compound & space group & case & method & power conversion efficiency under lamp illumination [%] & open-circuit voltage under lamp illumination [V] & I$_{sc}$ per watt of incident lamp light [mA/W] & PV cell fill factor in lamplight [%] \\
\hline
GaCdLiTe$_3$ & C222$_1$ & light: lamp, lifetime: 1, gap: HSE06, bands: semilocal & a photovoltaic cell's simulation (drift-diffusion, with HSE06's gap and AMSET on r²SCAN's bands) & 26.1 & 0.94 & 348 & 79 \\